First-principles data

- Si3Ge (P-4m2) with Bi on 0.521% of the Si sites (1.9×10²⁰ cm⁻³), ordered alloy, periodic array of neutral dopants, site beside 2 Si and 2 Ge, at the undoped r2SCAN lattice, site symmetry mm2: r2SCAN meta-GGA (remark: the same calculation in HSE06 missed its lab check; another form is close in energy, and other methods may prefer it) change from spin-orbit coupling in the optical effective mass (undoped host with as many electrons in rigid bands) 0.0 %
- 2H-MoTe2 (P63/mmc) with As on 1% of the Te sites (2.6×10²⁰ cm⁻³), bulk layered crystal, periodic array of neutral dopants, at the undoped r2SCAN+rVV10 lattice: r²SCAN on r²SCAN+rVV10 geometries (remark: the same calculation in HSE06 missed its lab check) change from spin-orbit coupling in the optical effective mass (undoped host with as many holes in rigid bands) -10 %